First-principles data

compound & space group & system & method & tangential stress [GPa] \\
\hline
AgF$_{2}$H & P6$_{3}$/mmc, #194 & [1$\bar{1}$00]–[0001] shear strain: +1.5% & rev-vdW-DF2 & 0.067 \\
Ir$_{2}$SnPb$_{3}$ & Pn$\bar{3}$m, #224 & [001]–[110] shear strain: +4.5% & r²SCAN+SOC & 0.989 \\